Within HSE06 hybrid DFT, interstitial oxygen (O$_{\mathrm{i}}$) in monoclinic O$_2$Zr [P2$_1$/c, no. 14] (charge -1, spin 1/2, about C1 symmetry, nucleus: Zr with 8 O at 2.06 to 2.37 Å, 2.36 Å from the atom with the most spin) (remark: this charge is never the stable one) is found to have a ⁹¹Zr quadrupole coupling constant C$_Q$ of -34.0 MHz, a η$_Q$ of 0.79, a ∫(ρ↑ − ρ↓) dV over the atom's Voronoi cell of -0.004 electrons, a site-projected net spin of s character (PAW sphere) of -0.001 electrons and a d-projected spin magnetization within the atom's PAW sphere of -0.004 electrons.